First-principles data

* CdMg3O4 [Cmmm], N_{O} defect (next to 1 Cd and 5 Mg), 1 in 16: HSE06 a-axis lattice constant 6.191 Å, lattice constant b 8.726 Å, unit cell dimension c 3.075 Å, mean distance between the dopant and its 6 nearest neighbours 2.197 Å, lattice volume change on a per-atom basis 0.594 %
* Ba2Bi2O2Te3 [C2/m]: r2SCAN mean atomic volume 31 Å3/atom
* Ti5WC4Si2 [P3m1], Ge_{Si} defect (next to 6 Ti), 1 in 8: r2SCAN+SOC (remark: doubtful: it includes the strain energy of another functional's geometry) ΔE_sub -0.1 eV
* Al3Ta4 [P6/mmm], N_{i} (q = 0) defect, 28-atom cell, Al-rich: PET-OMAD-S (machine-learned potential) defect formation enthalpy ΔHf -1.0 eV
* H2MnP2O7 [C2/c], Cr_{Mn} defect, 1 in 4: r2SCAN total spin moment per cell 19 Bohr magnetons, largest atomic spin magnetic moment 4.369 Bohr magnetons
* GaRu4Ta2Zr [C2/m]: PET-MAD-S 1.6 (machine-learned potential) (remark: doubtful) Zr3Ru4Ga–Ta3Ru4Ga mixing energy (R-3m endmembers as reference) -24.24 meV atom⁻¹
* AlNiPdTi [F-43m]: HSE06 density of electronic states g(E) within roughly 0.4 eV on either side of the Fermi level 0.551 states/eV per atom
* Ga5Al3As2Sb6 [Pm]: HSE06 theoretical largest energy gap near the Fermi level 0.589 eV, theoretical ε(lowest unoccupied) − ε(highest occupied) 0.589 eV
* MgYPdAu, (110) film, about 12 Å thick, with Zn for the outermost Au: r2SCAN density of electronic states g(E) within roughly 0.2 eV on either side of the Fermi level 0.602 states/eV per atom
* UReB3 [P63/mmc]: HSE06 density of electronic states g(E) within roughly 0.4 eV on either side of the Fermi level 0.349 states/eV per atom
* Co7Ge2Si2 [P3m1], V_{Si} (q = 0) defect (8-fold site), 33-atom cell, from the pure elements: r2SCAN (remark: doubtful: it includes the strain energy of another functional's geometry) defect formation enthalpy ΔHf 1.0 eV
* MgVO3 [Cmcm], Al substituting for Mg, 1 in 6: r2SCAN+D3(BJ)-ATM total spin moment per cell 7 Bohr magnetons, largest atomic spin magnetic moment 1.416 Bohr magnetons
* Ta2Rh3 [Fdd2], (010) surface, 9.8 Å film: LDA vacuum work function 4.5 eV
* Co4MgGe6 [I-42m]: HSE06 theoretical band gap 0.0 eV
* GaZnFe4 [C2/m], (110)-oriented surface, 7.0 Å film: PBEsol density of electronic states g(E) within roughly 0.2 eV on either side of the Fermi level 0.714 states/eV per atom, degree of spin polarisation around EF -24.19 %, largest atomic spin magnetic moment 2.323 Bohr magnetons
* Ni2BaSi [Pmmn]: MACE-MPA-0 (machine-learned potential) E_form -0.4 eV per atom
* Al2PtSrSi [I4mm], (100)-oriented surface, 12.6 Å film: r2SCAN vacuum work function 3.9 eV
* V2Zr3C5 [R-3m]: r2SCAN (remark: doubtful: the cell's symmetry or starting geometry may have kept it from a lower structure) a-axis lattice constant 3.196 Å, unit cell dimension c 38.54 Å
* Cd2MgS3, (10-10)-oriented film, about 10 Å thick ({211} on the underlying cubic axes): mTASK conduction band minimum below the vacuum level 3.3 eV
* Co2NiAg [I4/mmm]: r2SCAN density of electronic states g(E) within roughly 0.4 eV on either side of the Fermi level 0.861 states/eV per atom, degree of spin polarisation around EF -69.43 %, largest atomic spin magnetic moment 2.029 Bohr magnetons
* Sn7Y3 [Cmmm], (100)-oriented surface, 8.7 Å film: r2SCAN+SOC vacuum work function 3.9 eV
* Rb2AsSnH [P21/m]: PBEsol effective mass of electrons 0.18 m_0
* Pd3NiGe4 [Pm], neutral Pd-on-Ni antisite, 32-atom cell: r2SCAN density of electronic states g(E) within roughly 0.4 eV on either side of the Fermi level 0.279 states/eV per atom
* CuNi2Ti [Pmmn], Nb_{Ti} defect, 1 in 8: PET-OMat-S (machine-learned potential) ΔE_sub 0.7 eV